Computed values

* tetragonal Mg2Rh5CoB2 (P4/mbm, no. 127), Zn-for-Mg substitution (Zn_{Mg}), 1/8 substitution: HSE density of states within about 0.4 eV of the Fermi level 0.231 states/eV per atom, spin polarisation near the Fermi level 9.07 %, net spin moment of the cell 11.22 μB, largest spin moment on one atom 2.492 μB
* hexagonal Sc3NiAl3Si2 (P-62m, no. 189), (10-10) surface, 5.7 Å thin film: HSE calculated band gap 0.00 eV
* hexagonal IrAl3 (P63/mmc, no. 194), In-for-Al substitution (In_{Al}) (3-fold site), with 1.85% indium: r²SCAN (remark: doubtful: the cells may differ in a second way, such as a distortion that only some of them made, so their differences needn't come from the stated change) mean distance from the doped site to its 3 nearest neighbours 2.684 Å
* trigonal Hf3S4Te2 (P3m1, no. 156): HSEsol density of states within about 0.4 eV of the Fermi level 0.153 states/eV per atom
* elemental silver (Ag), (311)-oriented slab, ca. 10 Å thick, outermost silver exchanged for palladium: GGA-PBEsol density of states within about 0.2 eV of the Fermi level 0.382 states/eV per atom
* tetragonal Y3Pd12Ag (P4/mmm, no. 123), neutral Y vacancy (V_{Y}) (site 2 of 2), supercell size: 32 atoms: r²SCAN mean outward shift of the defect site's first shell of neighbours -0.085 Å, largest shift of a host atom 0.169 Å
* orthorhombic Cs2LiSb (Cmcm, no. 63), Ge-for-Sb substitution (Ge_{Sb}), 1/8 substitution: GGA-PBEsol calculated gap between filled and empty levels 0.162 eV
* trigonal CoNi2Ga6 (P-3m1, no. 164), (10-10) surface, 6.9 Å thin film: r²SCAN surface energy 1.49 J/m2
* tetragonal PdGa4Al (I4/mcm, no. 140), neutral Pd-on-Ga antisite (Pd_{Ga}), supercell size: 24 atoms: GGA-PBEsol density of states within about 0.4 eV of the Fermi level 0.318 states/eV per atom
* orthorhombic TiAl2 (Pmmn, no. 59), (001) surface, 8.4 Å thin film: r²SCAN mean distance to the nearest neighbour 2.821 Å, distance between the film's outermost nuclei 7.163 Å, shortest distance between two atoms 2.818 Å
* WTi2VO8 (Cmmm), neutral W-on-Ti antisite, 24-atom cell: r²SCAN (remark: not the ground state; doubtful) density of states within about 0.4 eV of the Fermi level 0.387 states/eV per atom, spin polarisation near the Fermi level 32.74 %, net spin moment of the cell 6.3 μB
* orthorhombic VCr5 (Cmmm, no. 65), (100) surface, 12.0 Å thin film: GGA-PBEsol surface energy 3.51 J/m2
* VMo2NbSe8 (P-6m2), As substituting for Se (site 4 of 4), 1 in 24: r²SCAN (remark: doubtful: it includes the strain energy of another functional's geometry) substitution energy 1.65 eV
* orthorhombic Ga4AlPSb4 (Imm2, no. 44), (100) surface, 8.5 Å thin film: optPBE-vdW (remark: doubtful: it includes the strain energy of another functional's geometry) surface energy 0.59 J/m2
* monoclinic Ca2Pt2SiGe (P21, no. 4): r²SCAN volume 21.8 Å³/atom
* trigonal Ba3Ru2ZnO9 (P-3m1, no. 164), neutral O vacancy (V_{O}) (next to 2 Ru), 30-atom simulation cell, with respect to the elemental phases: r²SCAN-L (remark: doubtful: it includes the strain energy of another functional's geometry) formation energy 3.68 eV
* monoclinic Pd2Te2SeS (P21, no. 4), (100) surface, 18.3 Å thin film: r²SCAN density of states within about 0.2 eV of the Fermi level 0.304 states/eV per atom
* scheelite strontium tungsten oxide (I41/a, no. 88), Ir-for-W substitution (Ir_{W}), 1/4 substitution: rSCAN calculated widest gap near the Fermi level 1.546 eV, calculated gap between filled and empty levels 0.529 eV
* cubic CoNi7 (Fm-3m, no. 225): PET-OMat-S (machine-learned potential) shear modulus (Hill average) 95.26 GPa, Young's modulus (Hill average) 245.7 GPa, elastic constant C11 272.5 GPa, elastic constant C12 155.8 GPa, elastic constant C44 132.3 GPa, highest zone-centre vibration of the computed cell 298.2 cm⁻¹
* LaY2AlC (P2/m), Ba substituting for La, 1 in 6: GGA-PBEsol density of states within about 0.4 eV of the Fermi level 0.662 states/eV per atom
* rhombohedral Ti5Ta3C4 (R3m, no. 160): DFT-LDA (remark: doubtful: the average over energy may be far from the value at the Fermi level itself, and can even change the other way) density of states within about 0.4 eV of the Fermi level 0.669 states/eV per atom
* body-centered tetragonal elemental gallium, (101) surface, 9.5 Å thin film: GGA-PBEsol work function 3.98 eV [measured: Ga (Cmce): work function = 4.12 eV (photoelectric)]
* La2Pt4AlSi3 (C222), Pb substituting for Si (4-fold site), 1 in 9: r²SCAN+rVV10 (remark: doubtful: it includes the strain energy of another functional's geometry) substitution energy 1.37 eV
* FeIrB, (100)-oriented slab, approximately 8 Å thick, indexed in the ordered unit cell, with Ru on the outermost Fe sites: r²SCAN magnetic moment 0.84 μB/atom